First-principles data

an O vacancy near the interface of SiO2 on GaN(1-100), 0.7 Å into the amorphous SiO2 from interface 2, at a site bonded to 1 Ga + 1 Si / hybrid DFT (HSE06) (remark: one site in one model; a metastable level; not converged with the cell's size; this method missed its lab check; includes rebonding) / ε_vert(+2→+1) − E_VBM(GaN): 3.11 eV / lattice relaxation energy following the vertical +2 → +1 transition: 1.23 eV / ε_vert(+1→+2) − E_VBM(GaN): 0.62 eV / lattice relaxation energy following the vertical +1 → +2 transition: 1.25 eV / mass-weighted structural difference between the equilibrium geometries in charge states +2 and +1: 4.1 amu^½ Å